Computed values

## Fe3IrPt2 (P4/mmm)
r²SCAN results
field gradient Vzz (Ir): 3.86 ×10²¹ V/m²
field gradient's asymmetry (Ir): 0.00
quadrupole coupling size (Ir): 76.2 MHz
highest NQR line (Ir): 38.1 MHz
field gradient Vzz (Pt): 5.19 ×10²¹ V/m²
field gradient's asymmetry (Pt): 0.00

## LaYNiIr (Amm2)
r²SCAN results
field gradient Vzz (Ir): -14.1 ×10²¹ V/m²
field gradient's asymmetry (Ir): 0.82

## La$_2$AuZn$_5$ (Cmcm)
r²SCAN results
field gradient Vzz (Au): 36.4 ×10²¹ V/m²
field gradient's asymmetry (Au): 0.42
quadrupole coupling size (Au): 481 MHz
highest NQR line (Au): 247 MHz

## Ca$_2$AgAu$_6$ (P$\bar{3}$m1)
r²SCAN results
field gradient Vzz (Au): -16.4 ×10²¹ V/m²
field gradient's asymmetry (Au): 0.56
quadrupole coupling size (Au): 218 MHz
highest NQR line (Au): 114 MHz

## La$_5$Au$_2$O$_2$ (Fmmm)
r2SCAN+rVV10 results
field gradient Vzz (Au): 27.9 ×10²¹ V/m²
field gradient's asymmetry (Au): 0.12
quadrupole coupling size (Au): 370 MHz
highest NQR line (Au): 185 MHz

## IrPCl2 (P3m1)
r2SCAN+rVV10 results
field gradient Vzz (Ir): -5.57 ×10²¹ V/m²
field gradient's asymmetry (Ir): 0.00
quadrupole coupling size (Ir): 110 MHz
highest NQR line (Ir): 55.0 MHz

## Ca$_2$NiIrO$_6$ (C2/m)
r2SCAN+U results
field gradient Vzz (Ir): -2.51 ×10²¹ V/m²
field gradient's asymmetry (Ir): 0.94
quadrupole coupling size (Ir): 49.6 MHz
highest NQR line (Ir): 28.2 MHz

## BaCa$_3$Pt (Pmn2$_1$)
r2SCAN+rVV10 results
field gradient Vzz (Pt): 13.5 ×10²¹ V/m²
field gradient's asymmetry (Pt): 0.05

## Sc2MgHf (R-3m)
r²SCAN results
field gradient Vzz (Sc): -0.94 ×10²¹ V/m²
field gradient's asymmetry (Sc): 0.00
quadrupole coupling size (Sc): 4.98 MHz
highest NQR line (Sc): 1.07 MHz
field gradient Vzz (Mg): -1.82 ×10²¹ V/m²
field gradient's asymmetry (Mg): 0.00

## Cs$_4$AuSe (I4$_1$/amd)
r²SCAN results
field gradient Vzz (Au): 6.83 ×10²¹ V/m²
field gradient's asymmetry (Au): 0.00

## Hf$_6$PtBi$_2$ (P$\bar{6}$2m)
r²SCAN results
field gradient Vzz (Pt): 25.5 ×10²¹ V/m²
field gradient's asymmetry (Pt): 0.00
field gradient Vzz (Bi): -2.28 ×10²¹ V/m²
quadrupole coupling size (Bi): 23.3 MHz
highest NQR line (Bi): 3.88 MHz

## HgMnCl$_4$ (R$\bar{3}$m)
r2SCAN+U+rVV10 results
field gradient Vzz (Hg): 0.075 ×10²¹ V/m²
field gradient's asymmetry (Hg): 0.00
quadrupole coupling size (Hg): 0.699 MHz
highest NQR line (Hg): 0.350 MHz

## ThPt$_2$B$_2$C (I4/mmm)
r²SCAN results
field gradient Vzz (Pt): 7.35 ×10²¹ V/m²
field gradient's asymmetry (Pt): 0.00

## NiPtAu2 (P4mm)
r²SCAN results
field gradient Vzz (Pt): 1.33 ×10²¹ V/m²
field gradient's asymmetry (Pt): 0.00

## TlAuSe (Pmma)
r2SCAN+rVV10 results
field gradient Vzz (Au): -45.0 ×10²¹ V/m²
field gradient's asymmetry (Au): 0.05
quadrupole coupling size (Au): 595 MHz
highest NQR line (Au): 298 MHz

## Sc$_6$PtBi$_2$ (P$\bar{6}$2m)
r²SCAN results
field gradient Vzz (Pt): 22.9 ×10²¹ V/m²
field gradient's asymmetry (Pt): 0.00
field gradient Vzz (Bi): -1.26 ×10²¹ V/m²
quadrupole coupling size (Bi): 12.9 MHz
highest NQR line (Bi): 2.14 MHz